{"compound": "ZnMn4S8", "space_group": "F-43m", "method": "r2SCAN", "net magnetization [μ_B/atom]": 1.08}
{"compound": "Ag2Br3", "space_group": "C2/m, #12", "method": "r2SCAN+rVV10", "net magnetization [μ_B/atom]": 0.06}
{"compound": "NiFeZr2", "space_group": "Amm2, #38", "method": "r2SCAN", "net magnetization [μ_B/atom]": 0.27}
{"compound": "Pu2NpLi3Te6", "space_group": "C2/m, #12", "method": "r2SCAN+rVV10", "net magnetization [μ_B/atom]": 1.17}
{"compound": "Sn2ZnY6", "space_group": "P-62m, #189", "method": "r2SCAN", "net magnetization [μ_B/atom]": 0.49}
{"compound": "Ni2MgAsO6", "space_group": "P1, #1", "method": "r2SCAN+U", "net magnetization [μ_B/atom]": 0.00}
{"compound": "Pu2LiNa3Te6", "space_group": "C2/m, #12", "method": "r2SCAN+rVV10", "net magnetization [μ_B/atom]": 0.00}
{"compound": "U2Rb3Ge2O11", "space_group": "P21/c, #14", "method": "r2SCAN+U", "net magnetization [μ_B/atom]": 0.06}
{"compound": "Ga3NiV12", "space_group": "Pmmm, #47", "method": "r2SCAN", "net magnetization [μ_B/atom]": 0.00}
{"compound": "RhRb2Cl2F4", "space_group": "I4/mmm, #139", "method": "r2SCAN", "net magnetization [μ_B/atom]": 0.11}
{"compound": "Fe3NiSr4O12", "space_group": "Im-3m, #229", "method": "r2SCAN+U", "net magnetization [μ_B/atom]": 0.61}
{"compound": "YPuI4", "space_group": "P2/m", "method": "r2SCAN+rVV10", "net magnetization [μ_B/atom]": 1.14}
{"compound": "Zr4NbAu3", "space_group": "P4/mmm", "method": "r2SCAN", "net magnetization [μ_B/atom]": 0.00}
{"compound": "PaMnRbO5", "space_group": "Cc, #9", "method": "r2SCAN+U", "net magnetization [μ_B/atom]": 0.38}
{"compound": "MnSnO4", "space_group": "I-4m2", "method": "r2SCAN+U", "net magnetization [μ_B/atom]": 0.50}
{"compound": "NiCa2AsN", "space_group": "P4/mmm, #123", "method": "r2SCAN", "net magnetization [μ_B/atom]": 0.02}
{"compound": "Ir7Ba2O18", "space_group": "P-1, #2", "method": "r2SCAN", "net magnetization [μ_B/atom]": 0.00}
{"compound": "Al3Au3Mn2", "space_group": "P63/mcm, #193", "method": "r2SCAN", "net magnetization [μ_B/atom]": 1.00}
{"compound": "Co3Gd2Ge5", "space_group": "C2/c, #15", "method": "r2SCAN", "net magnetization [μ_B/atom]": 0.00}
{"compound": "NH4EuS2O8", "space_group": "P21/c, #14", "method": "r2SCAN+rVV10", "net magnetization [μ_B/atom]": 0.38}
{"compound": "K3AmSb2O6", "space_group": "P-3m1", "method": "r2SCAN", "net magnetization [μ_B/atom]": 0.50}
{"compound": "Ir4Rh2RuFe", "space_group": "P4/mmm, #123", "method": "r2SCAN", "net magnetization [μ_B/atom]": 0.00}
{"compound": "VSnKSe4", "space_group": "Pm, #6", "method": "r2SCAN+rVV10", "net magnetization [μ_B/atom]": 0.00}
{"compound": "SrAg3Cs4F12", "space_group": "Im-3m, #229", "method": "r2SCAN", "net magnetization [μ_B/atom]": 0.15}
{"compound": "ScNiKF6", "space_group": "Imma, #74", "method": "r2SCAN+U", "net magnetization [μ_B/atom]": 0.00}
{"compound": "C16H24MnN6O10S4", "space_group": "P-1, #2", "method": "r2SCAN+rVV10", "net magnetization [μ_B/atom]": 0.08}
{"compound": "TiCu2F8", "space_group": "C2/m, #12", "method": "r2SCAN+U", "net magnetization [μ_B/atom]": 0.00}
{"compound": "Sr6As3F", "space_group": "Cmc21, #36", "method": "r2SCAN+rVV10", "net magnetization [μ_B/atom]": 0.18}
{"compound": "IrYbGe", "space_group": "Pnma, #62", "method": "r2SCAN", "net magnetization [μ_B/atom]": 0.00}
{"compound": "AlZnIr2Co2Hf2", "space_group": "P-4m2, #115", "method": "r2SCAN", "net magnetization [μ_B/atom]": 0.00}
{"compound": "MnTlK2Cl8", "space_group": "P-1, #2", "method": "r2SCAN+U+rVV10", "net magnetization [μ_B/atom]": 0.33}
{"compound": "Y2ScCu2", "space_group": "P4/mbm", "method": "r2SCAN", "net magnetization [μ_B/atom]": 0.35}